Calculated properties

Within DFT-r2SCAN, tetragonal Ir4 Sc4 Y5 (I4/m, no. 87) is found to have a mean atoms-in-molecules (AIM) basin volume for Y of 18.1 Å^3, a mean atoms-in-molecules (AIM) basin volume for Sc of 13.5 Å^3 and a mean atoms-in-molecules (AIM) basin volume for Ir of 37.6 Å^3.
triclinic Ag1 Cu1 F8 Na2 (P-1, no. 2) was studied in DFT-r2SCAN, where its effective electron mass at 3° to the [1−10] direction equals 1.6 m₀ and its effective electron mass at 3° to the [11−1] direction equals 5.7 m₀.
EuMg5Sb4 (P-3m1) was studied in r²SCAN+rVV10, where its on-site magnetic moment m_Eu equals 6.90 μB.
Within DFT-r2SCAN, tetragonal Rh2 Sb1 Sc1 (P4/mmm, no. 123) is found to have a density of states at the Fermi level of 0.76 per eV per atom.
Within DFT-r2SCAN, RuRhPd (P4/nmm) is found to have a shear elastic modulus of 127 GPa, a modulus of elasticity of 328 GPa, a transverse contraction ratio of 0.29, a density ρ of 12.2 g/cm^3, a bulk modulus of elasticity of 254 GPa and a universal anisotropy factor AU of 0.28.
Within DFT-HSE06, monoclinic C14H16N2S2 (P21/c, no. 14) is found to have a calculated Eg (direct) of 4.42 eV and a calculated SOC-corrected band gap of 4.37 eV.
Within DFT-r2SCAN, cubic Ag1 Ca6 Ir1 Sr2 (Fm-3m, no. 225) is found to have a number of electrons in occupied 5d states per Ir atom of 9.0, a band center ε_5d − EF of occupied Ir states of -2.07 eV, a number of electrons in occupied 4d states per Ag atom of 9.9 and a band center ε_4d − EF of occupied Ag states of -5.24 eV.
hexagonal Ga3 Ir1 Si2 Y3 (P-62m, no. 189) was studied in DFT-r2SCAN, where its mean atoms-in-molecules (AIM) basin volume for Y equals 15.3 Å^3, its mean atoms-in-molecules (AIM) basin volume for Ir equals 24.9 Å^3, its mean atoms-in-molecules (AIM) basin volume for Ga equals 16.9 Å^3 and its mean atoms-in-molecules (AIM) basin volume for Si equals 25.4 Å^3.
Within r²SCAN+U, BaAgPuO5 (C2/c) is found to have a Vzz at the Ag nucleus of -11.5 ×10²¹ V/m², a (Vxx − Vyy)/Vzz at the Ag site of 0.57, a Vzz at the Ba nucleus of 13.5 ×10²¹ V/m², a (Vxx − Vyy)/Vzz at the Ba site of 0.15, a magnitude of the Ba quadrupole coupling constant of 77.2 MHz and a highest-frequency Ba NQR line of 38.8 MHz.
CaLa2Au8 (C2/m) was studied in DFT-r2SCAN, where its elastic stiffness constant C44 equals 14.1 GPa, its elastic stiffness constant C55 equals 29.2 GPa, its elastic stiffness constant C66 equals 21.9 GPa, its elastic stiffness constant C15 equals -13.6 GPa, its elastic stiffness constant C25 equals 1.7 GPa and its elastic stiffness constant C35 equals -16.6 GPa.
Ba3(CO3)Cl4 (Pnma) was studied in DFT-r2SCAN, where its volume equals 22.8 A^3/atom.
monoclinic Sb5 Sc6 Te1 (C2/m, no. 12) was studied in r²SCAN+rVV10, where its shear elastic modulus equals 44.2 GPa, its modulus of elasticity equals 110 GPa, its transverse contraction ratio equals 0.25, its density ρ equals 5.54 g/cm^3, its bulk modulus of elasticity equals 72.5 GPa and its universal anisotropy factor AU equals 0.90.
orthorhombic Cu1 Gd1 Sr1 Te3 (Cmcm, no. 63) was studied in r²SCAN+rVV10, where its mean atoms-in-molecules (AIM) basin volume for Sr equals 20.5 Å^3, its mean atoms-in-molecules (AIM) basin volume for Gd equals 18.2 Å^3, its mean atoms-in-molecules (AIM) basin volume for Cu equals 16.3 Å^3 and its mean atoms-in-molecules (AIM) basin volume for Te equals 41.1 Å^3.
Ti3TaC4 (Pm-3m) was studied in DFT-r2SCAN, where its Drude plasma energy ħΩ_p equals 5.21 eV, its square root of the mean-square Fermi velocity equals 7.15 ×10⁵ m/s and its electrical resistivity times electron MFP equals 13.2 ×10⁻¹⁶ Ω m².
monoclinic Co3 Li4 Mn1 O16 P4 (Pm, no. 6) was studied in r²SCAN+U, where its on-site magnetic moment m_Mn equals 4.22 μB.
Within r²SCAN+SOC, C4H3BrN2 (P21/c) is found to have a r2SCAN gap with SOC of 3.35 eV.
Within r²SCAN+rVV10 shifted to the HSE06 gap, monoclinic I1 La1 N1 (C2/m, no. 12) is found to have a calculated blueshift of the absorption onset from the bandgap of 0.49 eV, a threshold energy for direct absorption of 10 per micrometer of 2.83 eV, an absorption coefficient at 589 nm from direct transitions of 6.3 per μm and an ideal solar conversion efficiency of a 0.5 micron thick PV cell without phonon-assisted absorption of 21.4 %.
Within r²SCAN+rVV10, monoclinic Br4 K2 Np1 O2 (C2/m, no. 12) is found to have an E above hull of 22 meV per atom, a crystal binding energy relative to isolated atoms of 4.16 eV/atom, a density ρ of 4.42 g/cm^3 and a ΔHf (incl. SOC) of -2.121 eV/atom.
monoclinic I12 K4 O1 Ti4 (Cm, no. 8) was studied in r²SCAN+U+rVV10, where its elastic stiffness constant C46 equals 0.2 GPa.
cubic Fr2 I6 Na1 Pu1 (Fm-3m, no. 225) was studied in r²SCAN+U, where its on-site magnetic moment m_Pu equals 4.91 μB.
Within DFT-r2SCAN, tetragonal F4 K1 Mg1 Tl1 (I4mm, no. 107) is found to have a volume of 15.5 A^3/atom.
Within r²SCAN+rVV10, monoclinic Ba6 Pt1 S5 (C2/m, no. 12) is found to have a B/G ratio of 1.79, a longitudinal sound velocity vL of 3.99 km s⁻¹, a transverse speed of sound of 2.26 km s⁻¹, an average sound speed v_avg of 2.51 km s⁻¹, a θD of 234 K and a glass limit of κ_lat of 0.47 W m⁻¹ K⁻¹.
Within DFT-HSE06, tetragonal Mo1 O5 P1 (P4/n, no. 85) is found to have a largest eigenvalue of the hole effective mass tensor of 9.6 m₀, a valence-band density-of-states effective mass of 7.6 m₀ and a hole effective density of states (Nv) at 300 K of 5.2e+20 cm^-3.
In experiments on La3InN (Pm-3m), the density is 6.821 g/cm³ (cubic, calculated from X-ray lattice parameter). Within r²SCAN+rVV10, antiperovskite La3InN is found to have a shear elastic modulus of 46.7 GPa, a modulus of elasticity of 115 GPa, a transverse contraction ratio of 0.23, a density ρ of 6.76 g/cm^3, a bulk modulus of elasticity of 71.6 GPa and a universal anisotropy factor AU of 0.02.